Computed values

compound, symmetry, method, result
NiRu₃Sb₁₂, R3̄, r²SCAN+rVV10, V_zz at the Ni nucleus -0.58 ×10²¹ V/m²; (V_xx − V_yy)/V_zz at the Ni site 0.00; Ni NQCC (absolute value) 2.26 MHz; highest-frequency Ni NQR line 1.13 MHz; V_zz at the Ru nucleus 3.32 ×10²¹ V/m²; (V_xx − V_yy)/V_zz at the Ru site 0.10
Sc₄Co₂Ru, R3̄m, r²SCAN, V_zz at the Co nucleus -0.26 ×10²¹ V/m²; (V_xx − V_yy)/V_zz at the Co site 0.00; Co NQCC (absolute value) 2.69 MHz; highest-frequency Co NQR line 0.575 MHz; V_zz at the Ru nucleus 2.42 ×10²¹ V/m²; (V_xx − V_yy)/V_zz at the Ru site 0.00
BaAu₂SnSe₃S, P1, r²SCAN+rVV10, V_zz at the Ba nucleus -5.52 ×10²¹ V/m²; (V_xx − V_yy)/V_zz at the Ba site 0.80; Ba NQCC (absolute value) 31.5 MHz; highest-frequency Ba NQR line 17.4 MHz; V_zz at the Sn nucleus 1.78 ×10²¹ V/m²; (V_xx − V_yy)/V_zz at the Sn site 0.78
Ba11(CN2)2N6, P42/mnm, r²SCAN, V_zz at the C nucleus -3.86 ×10²¹ V/m²; (V_xx − V_yy)/V_zz at the C site 0.02
Pd5AlSb, P4/mmm, r²SCAN, V_zz at the Al nucleus -0.32 ×10²¹ V/m²; (V_xx − V_yy)/V_zz at the Al site 0.00; Al NQCC (absolute value) 1.15 MHz; highest-frequency Al NQR line 0.345 MHz; V_zz at the Sb nucleus -7.18 ×10²¹ V/m²; (V_xx − V_yy)/V_zz at the Sb site 0.00
RbLiNd2Mo4O16, C2/c, r²SCAN, V_zz at the Rb nucleus -6.03 ×10²¹ V/m²; (V_xx − V_yy)/V_zz at the Rb site 0.64; Rb NQCC (absolute value) 19.5 MHz; highest-frequency Rb NQR line 10.4 MHz; V_zz at the Li nucleus 0.154 ×10²¹ V/m²; (V_xx − V_yy)/V_zz at the Li site 0.41
K₂HgNp₃O₁₂, C2/m, r²SCAN, V_zz at the K nucleus -2.26 ×10²¹ V/m²; (V_xx − V_yy)/V_zz at the K site 0.07; K NQCC (absolute value) 3.29 MHz; highest-frequency K NQR line 1.65 MHz
TaAl₄, I4/m, r²SCAN, V_zz at the Ta nucleus 13.4 ×10²¹ V/m²; (V_xx − V_yy)/V_zz at the Ta site 0.00; Ta NQCC (absolute value) 1026 MHz; highest-frequency Ta NQR line 220 MHz; V_zz at the Al nucleus 2.53 ×10²¹ V/m²; (V_xx − V_yy)/V_zz at the Al site 0.77